DFT results

At the PBEsol level, the band of the Si-H stretch of SiH bonded to three Si (one mode per cell) at the reacting site after the step SiH2CH3* → SiH* + CH4(g) (at two bonded surface atoms (Si-SiH2CH3 and Si-H)) on otherwise H-covered Si(110) (1.3 nm² cell) (remark: not checked against measurements; the product may have lower forms; rough, from few k-points) shows an integrated IR absorption intensity per cell, summed over both in-plane polarisations of 62 km/mol.

At the PBEsol level, the band of the torsion of CH3 bonded to C (one mode per cell) at the reacting site after the step O-H* + Si(nPr)Cl3 → O-Si(nPr)Cl2* + HCl on α-cristobalite SiO2(101) surface with 4.9 single silanol groups per nm² (supercell cross-section 1.6 nm²) (remark: not checked against measurements; the product may have lower forms; less sure, as it couples to atoms that were held) shows an I_IR per cell (E ⊥ surface) of 0.3 km/mol.